| Compound | Symmetry | Method | Result | experiment |
|---|---|---|---|---|
| Ti4MnRh | P4/mmm | r2SCAN + spin-orbit coupling | magnetic anisotropy constant -0.074 MJ/m³; magnetic anisotropy energy -0.042 meV per magnetic atom | - |
| Sn2VNb4 | R-3m, no. 166 | r2SCAN + spin-orbit coupling | magnetic anisotropy constant -0.41 MJ/m³; magnetic anisotropy energy -0.33 meV per magnetic atom | - |
| LaSc2Co | P4/mmm | r2SCAN + spin-orbit coupling | magnetic anisotropy constant -0.098 MJ/m³; magnetic anisotropy energy -0.057 meV per magnetic atom | - |
| FeCr2Te4 | C2/m | r2SCAN + spin-orbit coupling | magnetic anisotropy constant 0.45 MJ/m³; magnetic anisotropy energy 0.16 meV per magnetic atom | - |
| Au2FeZr6 | P-62m, no. 189 | r2SCAN + spin-orbit coupling | magnetic anisotropy constant -0.51 MJ/m³; magnetic anisotropy energy -0.58 meV per magnetic atom | - |
| Fe2(C2O4)(HPO4)2·4H2O | P21/c, no. 14 | r2SCAN + spin-orbit coupling | magnetic anisotropy constant 0.051 MJ/m³; magnetic anisotropy energy 0.048 meV per magnetic atom | - |
| RhCrV6 | Cmmm, no. 65 | r2SCAN + spin-orbit coupling | magnetic anisotropy constant 0.069 MJ/m³ | - |
| gadolinium orthovanadate | P4/nbm, no. 125 | r2SCAN + spin-orbit coupling | magnetic anisotropy constant 0.13 MJ/m³; magnetic anisotropy energy 0.060 meV per magnetic atom | - |
| CrBeCsS3 | Cmcm, no. 63 | r2SCAN + spin-orbit coupling | magnetic anisotropy constant 0.034 MJ/m³; magnetic anisotropy energy 0.028 meV per magnetic atom | - |
| IrMn5 | Cmmm, no. 65 | r2SCAN + spin-orbit coupling | magnetic anisotropy constant 5.58 MJ/m³; magnetic anisotropy energy 0.59 meV per magnetic atom; magnetic anisotropy field 34 T; magnetic hardness parameter 6.35; bound on the energy product 35 kJ/m³ | - |
| FeNi3 | Cmmm | r2SCAN + spin-orbit coupling | magnetic anisotropy constant 0.061 MJ/m³; magnetic anisotropy energy 0.0041 meV per magnetic atom | FeNi3 (Pm-3m): magnetic anisotropy constant -0.0025 MJ/m³ (K1, slowly cooled, atomically ordered) |
| CrMnPt14 | P4/mmm | r2SCAN + spin-orbit coupling | magnetic anisotropy constant -0.56 MJ/m³; magnetic anisotropy energy -0.42 meV per magnetic atom | - |
| B2 GaCo | Pm-3m, no. 221 | r2SCAN + spin-orbit coupling | magnetic anisotropy constant -0.071 MJ/m³; magnetic anisotropy energy -0.010 meV per magnetic atom | - |
| Mn2Ti Laves phase | - | r2SCAN + spin-orbit coupling | magnetic anisotropy constant 0.38 MJ/m³; magnetic anisotropy energy 0.050 meV per magnetic atom | - |
| RuCoY | Imma, no. 74 | r2SCAN + spin-orbit coupling | magnetic anisotropy constant 0.12 MJ/m³; magnetic anisotropy energy 0.039 meV per magnetic atom | - |
| Mn3Fe2RhAs3 | Amm2 | r2SCAN + spin-orbit coupling | magnetic anisotropy constant 0.15 MJ/m³; magnetic anisotropy energy 0.023 meV per magnetic atom; magnetic anisotropy field 0.28 T; magnetic hardness parameter 0.32; bound on the energy product 237 kJ/m³ | - |
| AgCoLa | Pmma, no. 51 | r2SCAN + spin-orbit coupling | magnetic anisotropy constant 0.11 MJ/m³; magnetic anisotropy energy 0.048 meV per magnetic atom | - |
| CoFe2B2 | Immm, no. 71 | r2SCAN + spin-orbit coupling | magnetic anisotropy constant 0.043 MJ/m³; magnetic anisotropy energy 0.0039 meV per magnetic atom | - |
| IrCoHf2 | P4/mmm, no. 123 | r2SCAN + spin-orbit coupling | magnetic anisotropy constant 3.20 MJ/m³; magnetic anisotropy energy 1.3 meV per magnetic atom; magnetic anisotropy field 29 T; magnetic hardness parameter 7.14; bound on the energy product 16 kJ/m³ | - |
| Pd6FeZr | P4/mmm, no. 123 | r2SCAN + spin-orbit coupling | magnetic anisotropy constant -0.043 MJ/m³; magnetic anisotropy energy -0.033 meV per magnetic atom | - |
| Y2MnCo | R3m | r2SCAN + spin-orbit coupling | magnetic anisotropy constant -0.41 MJ/m³; magnetic anisotropy energy -0.12 meV per magnetic atom | - |
| ScFe6Si6 | P6/mmm | r2SCAN + spin-orbit coupling | magnetic anisotropy constant 0.25 MJ/m³; magnetic anisotropy energy 0.042 meV per magnetic atom | - |
| Ga3Ni12Fe | P4/mmm, no. 123 | r2SCAN + spin-orbit coupling | magnetic anisotropy constant -0.052 MJ/m³; magnetic anisotropy energy -0.0095 meV per magnetic atom | - |
| In2Ir2CoFeTi2 | P-4m2, no. 115 | r2SCAN + spin-orbit coupling | magnetic anisotropy constant 0.12 MJ/m³; magnetic anisotropy energy 0.045 meV per magnetic atom | - |